Simulation summary

CoPdSi [P4/nmm], (1 0 0) facet, film 3.5 angstroms in thickness
functional: r2SCAN+rVV10
calculated energy band gap: 0.00 eV

HgZn6S5Se2 [Cm], As_{S} (site 1 of 5), site fraction 1/15
functional: DFT-HSE06
substitution energy: 2.73 eV

InGaSe3 [C2/m], 2D sheet, thickness 1 layer
functional: r2SCAN+D3(BJ)
cleaving energy: 0.31 J m⁻²

LaRh6In5 [Cmmm], v_{Rh}^{0} (14-fold site), 36 atoms per supercell, pure elements as reference
functional: DFT-HSE06
remark: doubtful: it includes the strain energy of another functional's geometry
formation energy E_f: 1.13 eV

Au4Al [I4/m]
functional: DFT-r2SCAN
lattice parameter a: 7.386 angstrom
c-axis lattice parameter: 3.107 angstrom
theoretical density: 15.97 g/cc
mean distance to the closest neighbouring atom: 2.638 angstrom
smallest interatomic separation: 2.638 angstrom
experiment: Au4Al (cubic, P4132): density 16.2 g/cm³

Al4PAsSb2 [R3m], v_{Sb}^{0} (site 1 of 2), 32-atom host supercell
functional: DFT-r2SCAN
mean outward displacement of first-shell atoms from the defect site: -0.228 angstrom
max. displacement of host atoms: 0.424 angstrom

Pd4In3Al [P4/mmm], (1 1 0) facet, film 11.1 angstroms in thickness
functional: DFT-HSE06
remark: doubtful: it includes the strain energy of another functional's geometry
specific surface energy: 0.97 J m⁻²

magnesium boron nitride [P4/mmm], Si_{N} (6-fold site), site fraction 1/24
functional: AM05
remark: doubtful: the moment doesn't fit the electron count, so bands are partly filled on this k-mesh
total spin magnetic moment of the cell: 1.103 Bohr magnetons
highest spin moment of any atom: 0.197 Bohr magnetons

Hf4TiSSe9, neutral Ti-on-Hf antisite (site 2 of 4) in a sheet, 30-atom cell
functional: HISS
calculated widest band gap in the vicinity of the Fermi level: 1.434 eV
calculated E_LUMO − E_HOMO: 1.434 eV

SrH4N2 [I41/amd]
functional: DFT-HSE06
heat of formation: -0.63 eV/atom
experiment: formation enthalpy -83.2 kcal/mol (298 K)

La4Pt3Au [Pmm2], neutral Pt-on-La antisite (next to 7 Pt), 32-atom cell, from the pure elements
functional: BEEF-vdW
remark: doubtful: it includes the strain energy of another functional's geometry
formation energy E_f: 1.55 eV

MnGe [P6/mmm], (10-10) surface, 7.2 Å film
functional: HISS
remark: doubtful: it includes the strain energy of another functional's geometry
specific surface energy: 0.51 J m⁻²